Simulation summary

PBEsol+DMFT gives FeB (space group Pnma) a max. long-lived d moment (PM state) of 0.806 μB, a highest instantaneous on-site magnetic moment of the d electrons of 1.846 μB and a quasi-particle mass in units of the bare band mass of 2.211.
PBEsol+DMFT predicts that a (010) thin film of Mn2Ag2AlS6 (≈10-Å-thick layer, indices in the ordered crystal's lattice basis) has a max. long-lived d moment (PM state) of 3.890 μB and a highest instantaneous on-site magnetic moment of the d electrons of 4.021 μB.
PBEsol+DMFT predicts that the (100) facet of ScPtPdZn (space group I-4m2) (d_slab = 8.2 Å) has a max. long-lived d moment (PM state) of 0.000 μB, a highest instantaneous on-site magnetic moment of the d electrons of 0.690 μB and a quasi-particle mass in units of the bare band mass of 1.002.
PBEsol+DMFT predicts that a neutral vacant strontium site (site 1 of 2) in Sr3FeCu2O9 (space group P-3) (45 atoms per supercell) has a max. long-lived d moment (PM state) of 2.961 μB and a highest instantaneous on-site magnetic moment of the d electrons of 3.219 μB.
PBEsol+DMFT predicts that Mn10Ge3Si3 (space group P-62m) has a max. long-lived d moment (PM state) of 2.936 μB and a highest instantaneous on-site magnetic moment of the d electrons of 3.246 μB.
PBEsol+DMFT predicts that ZrMn6AlIn5 (space group P-6m2) has a max. long-lived d moment (PM state) of 3.341 μB and a highest instantaneous on-site magnetic moment of the d electrons of 3.541 μB.
PBEsol+DMFT predicts that a neutral N interstitial in BaYCo4P4 (space group P4/mmm) (40-atom cell) has a max. long-lived d moment (PM state) of 0.302 μB and a highest instantaneous on-site magnetic moment of the d electrons of 1.391 μB.
PBEsol+DMFT gives FeCo6Ni2 (space group Immm) a max. long-lived d moment (PM state) of 1.961 μB and a highest instantaneous on-site magnetic moment of the d electrons of 2.468 μB.
PBEsol+DMFT predicts that a substitutional gold impurity at the silicon site in Heusler MnCo2Si (1 in every 8 substituted) has a max. long-lived d moment (PM state) of 3.391 μB and a highest instantaneous on-site magnetic moment of the d electrons of 3.575 μB.
PBEsol+DMFT gives Hf4TiN5 (space group I4/m) a max. long-lived d moment (PM state) of 0.239 μB, a highest instantaneous on-site magnetic moment of the d electrons of 1.481 μB and a quasi-particle mass in units of the bare band mass of 1.142.
PBEsol+DMFT gives Br substituting for Te in Zr6VTe2 (space group P-62m) (25% Br) a max. long-lived d moment (PM state) of 0.323 μB and a highest instantaneous on-site magnetic moment of the d electrons of 1.929 μB.
PBEsol+DMFT gives the (110) facet of MoMnFeAl (space group F-43m) (d_slab = 8.2 Å) a max. long-lived d moment (PM state) of 2.571 μB and a highest instantaneous on-site magnetic moment of the d electrons of 3.014 μB.
PBEsol+DMFT predicts that Mg2Ni3Si Laves phase has a max. long-lived d moment (PM state) of 0.046 μB and a highest instantaneous on-site magnetic moment of the d electrons of 0.929 μB.
PBEsol+DMFT predicts that a substitutional manganese impurity at the aluminum site (site 1 of 2) in SrAl4O7 (space group C2/c) (1 in every 8 substituted) has a max. long-lived d moment (PM state) of 3.877 μB and a highest instantaneous on-site magnetic moment of the d electrons of 3.951 μB.
PBEsol+DMFT predicts that Ni3AgCo2Sn2 (space group Pm) has a max. long-lived d moment (PM state) of 0.632 μB, a highest instantaneous on-site magnetic moment of the d electrons of 1.511 μB and a quasi-particle mass in units of the bare band mass of 1.896.
PBEsol+DMFT predicts that Ga substituting for Si in Co2AlSi (space group Fm-3m) (1 in 8) has a max. long-lived d moment (PM state) of 0.306 μB and a highest instantaneous on-site magnetic moment of the d electrons of 1.324 μB.
PBEsol+DMFT gives the (100) facet of SrCo2PAs (space group I4mm) (d_slab = 3.8 Å) a max. long-lived d moment (PM state) of 0.584 μB, a highest instantaneous on-site magnetic moment of the d electrons of 1.470 μB and a quasi-particle mass in units of the bare band mass of 1.771.
PBEsol+DMFT gives Na substituting for Ba in Ba2LaRuO6 (space group P-1) (1 in 6) (remark: not the ground state) a max. long-lived d moment (PM state) of 2.295 μB and a highest instantaneous on-site magnetic moment of the d electrons of 2.637 μB.
PBEsol+DMFT predicts that HfVS2Se2 (space group C2/m) has a max. long-lived d moment (PM state) of 1.045 μB, a highest instantaneous on-site magnetic moment of the d electrons of 1.988 μB and a quasi-particle mass in units of the bare band mass of 1.950.
PBEsol+DMFT gives the (001) facet of FeTeO3F (space group P21/c) (d_slab = 18.5 Å) (remark: not the ground state) a max. long-lived d moment (PM state) of 4.746 μB and a highest instantaneous on-site magnetic moment of the d electrons of 4.769 μB.
PBEsol+DMFT predicts that a substitutional platinum impurity at the nickel site (site 1 of 3) in Mg3Ni5O8 (space group R-3m) (1 in every 10 substituted) (remark: not the ground state) has a max. long-lived d moment (PM state) of 1.904 μB and a highest instantaneous on-site magnetic moment of the d electrons of 1.929 μB.
PBEsol+DMFT predicts that CoNi5PdSb (space group I212121) has a max. long-lived d moment (PM state) of 1.596 μB and a highest instantaneous on-site magnetic moment of the d electrons of 1.867 μB.
PBEsol+DMFT gives a substitutional platinum impurity at the rhodium site (site 1 of 3) in Sr2Rh4CuSb3 (space group C222) (1 in every 12 substituted) a max. long-lived d moment (PM state) of 0.125 μB and a highest instantaneous on-site magnetic moment of the d electrons of 1.155 μB.
PBEsol+DMFT gives the (311) facet of L12 PtNi3 (d_slab = 5.4 Å) a max. long-lived d moment (PM state) of 0.798 μB, a highest instantaneous on-site magnetic moment of the d electrons of 1.063 μB and a quasi-particle mass in units of the bare band mass of 3.639.